Calculations on rhombohedral InAu₂Sb (R3̄m) (+0.8% uniaxial deformation along [11̄00]) with PBEsol yield a DOS within ~0.2 eV of EF of 0.435 states/eV per atom, an average vF of 11.07 10⁵ m/s, an E_strain of 0.130 meV/atom and a longitudinal stress in uniaxial tension (+) or compression (−) of 0.240 GPa.

With rev-vdW-DF2, we obtain for ScGeSe3 (Cmc21) (+1% biaxial strain in the (010) plane) a DOS within ~0.2 eV of EF of 0.278 states/eV per atom.